First-principles data

Task: estimate the PBEsol result for CsTlCu2Br3Cl [#1] (-1.2% biaxial strain parallel to (001)).
Answer: cell volume per atom 32.5 Å³ per atom